First-principles data

Na4RuIrO6 in C2, at 6 GPa by MACE-MPA-0 (machine-learned potential) → average volume per atom 11.1 Å³ per atom
ordered In0.75Ga0.25P0.5As0.5 in Cm, +0.5% uniaxial strain along [010] by DFT (LDA) (remark: doubtful: the gap is so narrow that the bands may be crossed or inverted) → theoretical minimum direct band gap 0.119 eV
ordered Zr0.25Ti0.75O2 in P2/m, +3% biaxial strain in the (100) plane, other dimensions held by GFN1-xTB (tight binding) → average electron effective mass 1.84 m_0
MoWTe4, sheet by WC → IP 4.85 eV